First-principles data

crystal, symmetry, method, formation energy [eV/atom]
HfAg2F7, #15, r²SCAN, -2.67